crystal, symmetry, system, measured, theory, remark, result
MoSiC2, R3m, "(11-20) surface, 6.2 Å film", -, DFT (r2SCAN), -, mean distance to the nearest neighbour 1.872 Å; distance between the film's outermost nuclei 4.837 Å; shortest distance between two atoms 1.799 Å
CsK3Mg2Pb2, "Pm, monoclinic", "scandium replacing magnesium, 1 in every 8 substituted", -, DFT (r2SCAN), -, substitution energy 1.1 eV
MgHgS2, Pmc21, -, -, HSEsol, -, calculated smallest direct gap 2.093 eV
Sc4InGaON5, "P1, triclinic", close dopant pair, -, DFT (r2SCAN), -, shortest distance between the two O atoms 3.100 Å
AlB2-type vanadium diboride, "P6/mmm, hexagonal", "neutral carbon in an interstitial position, 24-atom supercell", -, DFT (r2SCAN), -, density of states within about 0.4 eV of the Fermi level 0.343 states/eV per atom
stannite-type CZGS, -, -, "band gap 2.25 eV (stannite, 300 K, direct)", r2SCAN0, -, calculated widest gap near the Fermi level 2.565 eV; calculated gap between filled and empty levels 2.565 eV
Y3PS2, "P-3m1, trigonal", "neutral sulfur-on-phosphorus antisite defect, 24-atom supercell", -, MS-B86bl, -, density of states within about 0.4 eV of the Fermi level 0.381 states/eV per atom
Ti3PtSi4, Pm, "neutral Pt vacancy, 32-atom cell, from the pure elements", -, DFT (r2SCAN), -, defect formation energy 1.6 eV
Ru4PdSi5, P4/mmm, -, -, optB88-vdW, doubtful: it includes the strain energy of another functional's geometry, energy of formation -0.3 eV per atom
Sc2SbS, "Pnma, orthorhombic", "(001)-oriented surface, 6.5-Å-thick slab", -, vdW-DF-cx, -, work function 1.5 eV
Ge7Si4C3, "R3m, rhombohedral", "neutral germanium vacancy defect (site 2 of 7), 42-site supercell, all Δμ = 0 relative to the elemental phases", -, hybrid DFT (HSE06), doubtful: it includes the strain energy of another functional's geometry, defect formation energy 1.7 eV
Co2TiO4, Imma, "Zr substituting for Ti, 1 in 4", -, DFT (r2SCAN), not the ground state, lattice constant a 5.908 Å; lattice constant b 6.048 Å; lattice constant c 8.540 Å; mean distance from the doped site to its 6 nearest neighbours 2.092 Å; change in volume per atom 2.397 %